Q: What does CHGNet 0.3.0 (machine-learned potential) give for InCrFBr2 (space group P4/mmm)?
A: The volume per atom is 25.6 Å³/atom.

Task: estimate the PBEsol+SOC result for HfTaMn₂ (space group P4/mmm).
Answer: net magnetization 0.11 μB/atom

Task: estimate the SevenNet-0 (machine-learned potential) result for Hf2Zr2C3S (space group Cmmm) (1 + 1 superlattice).
Answer: Debye temperature from elastic constants 508.4 K

Task: estimate the PET-MAD-S 1.6 (machine-learned potential) result for MgCdAt₄ (space group P222₁) (2 + 2 superlattice) (remark: doubtful: it relaxed to a cell whose proportions differ from the given one's by over 8%).
Answer: B0 10 GPa

Task: estimate the BEEF-vdW result for Hf₂Zr₂C (space group P4/mmm) (1 + 1 superlattice).
Answer: E_form -0.27 eV per atom

Q: What does r2SCAN give for Ba₄PbP (space group P4/mmm)?
A: The mass density is 4.990 g cm⁻³, the mean nearest-neighbour (NN) spacing is 3.432 angstrom, the lattice parameter a is 5.696 angstrom, the c-axis lattice parameter is 8.076 angstrom and the average distance between Pb and its 8 nearest neighbours is 3.586 angstrom.

Task: estimate the WC result for ZnSe (space group P4₂/mnm).
Answer: computed band gap 1.23 eV
In the lab, ZnSe (cubic, F-43m) shows a band gap of 2.67 eV (300 K).

Q: What does PET-MAD-S 1.6 (machine-learned potential) give for Sc₂SeSF₂ (space group P4mm) (1 + 1 superlattice)?
A: The Debye temperature from elastic constants is 461.3 K.

Task: estimate the HSE06 result for CoCuAuNi₂ (space group P4mm) (1 + 1 superlattice).
Answer: computed band gap 0.00 eV

Task: estimate the HSE06 result for LaYMgGa (space group P4mm).
Answer: mean density of states in a window of roughly ±0.4 eV centred on EF 0.544 states/eV per atom

Q: What does MACE-MPA-0 (machine-learned potential) give for ErPdAsP (space group P4/nmm)?
A: The E_form is -0.96 eV per atom.

Task: estimate the MACE-MPA-0 (machine-learned potential) result for Ti4Fe2IrRh (space group P4/mmm) (1 + 1 superlattice).
Answer: B0 175 GPa

Task: estimate the HSE06 result for Mn₄Fe₂Pb₃Ge₃ (space group Pmmm) (1 + 1 superlattice).
Answer: net magnetization 1.52 μB/atom

Q: What does PBEsol give for Zr₄CuAs (space group P4/mcc)?
A: The mean density of states in a window of roughly ±0.4 eV centred on EF is 0.901 states/eV per atom.

Task: estimate the r2SCAN result for AgGaSe₂ (space group P4̄m2).
Answer: B0 58 GPa
In the lab, AgGaSe2 (chalcopyrite, I-42d) shows a bulk modulus of 59.8 GPa.

Task: estimate the r²SCAN+D3(BJ)-ATM result for CuSF (space group C2/m).
Answer: mean density of states in a window of roughly ±0.4 eV centred on EF 0.498 states/eV per atom

Q: What does PBEsol give for PdPtB (space group Pmn2₁) (1 + 1 superlattice)?
A: The polycrystalline transverse sound velocity is 1.865 km s⁻¹ and the Debye temperature from elastic constants is 269.5 K.

Q: What does r2SCAN give for CdTiAlGa (space group Pmmm) (1 + 1 superlattice)?
A: The B0 is 105 GPa.

Q: What does r2SCAN give for Sc₄As₂BiSb (space group R3̄m) (1 + 1 superlattice)?
A: The mean density of states in a window of roughly ±0.4 eV centred on EF is 0.198 states/eV per atom.

Q: What does MACE-MPA-0 (machine-learned potential) give for Rh₃Ni (space group Pm3̄m)?
A: The Poisson's ratio (Voigt–Reuss–Hill average) is 0.296, the longitudinal acoustic velocity (polycrystalline average) is 6.064 km s⁻¹, the polycrystalline transverse sound velocity is 3.262 km s⁻¹ and the Debye temperature from elastic constants is 454.6 K.

Task: estimate the r2SCAN result for Mg₄La₆GaSn (space group Cmmm) (2 + 2 superlattice).
Answer: E_form -0.35 eV per atom

Q: What does HSE12s give for Co4Ni4N (space group I4/mmm) (1 + 1 superlattice)?
A: The maximum site-projected spin moment is 2.170 μ_B.

Q: What does HSE12s give for FeNi₂W (space group P4/mmm)?
A: The mean density of states in a window of roughly ±0.4 eV centred on EF is 0.555 states/eV per atom.

Task: estimate the PBEsol result for Ti₂W₄MnCo (space group P2₁/m) (2 + 2 superlattice).
Answer: mass density 13.69 g cm⁻³, mean nearest-neighbour (NN) spacing 2.603 angstrom, lattice parameter a 6.065 angstrom, lattice parameter b 4.351 angstrom, c-axis lattice parameter 8.687 angstrom and cell angle beta (conventional cell) 90.08 °